First-principles data

| compound | system | method | remark | E_ad (negative values indicate attraction to the surface) [eV] |
|---|---|---|---|---|
| BCl2 adsorbed on the hydroxylated α-Al2O3 (0001) surface (15.3 bridging OH nm⁻²) | coverage 0.73 per nm², intact | r2SCAN+rVV10 | not checked against measurements | -1.73 |
| Ru(EtCp)2 adsorbed on hydroxylated anatase TiO2(001), with 4.7 terminal OH per nm² | coverage 0.78 per nm², intact | rev-vdW-DF2//r2SCAN+rVV10 | not checked against measurements; the real surface's reconstruction is left out | -0.90 |
| SiMeCl3 adsorbed on bare Ge(100), with buckled dimers (p(2×2)) | coverage 0.78 per nm², intact | RPBE-D3//r2SCAN+rVV10 | the same calculation in r2SCAN+rVV10 missed its lab check; at best metastable, as a reacted form is lower in r2SCAN+rVV10 | -0.41 |
| Zr(NEtMe)4 adsorbed on α-cristobalite SiO2(101) with 4.9 single silanols per nm² | coverage 0.61 per nm², intact | RPBE-D3//r2SCAN+rVV10 | the same calculation in r2SCAN+rVV10 missed its lab check; at best metastable, as a reacted form is lower in r2SCAN+rVV10 | -1.05 |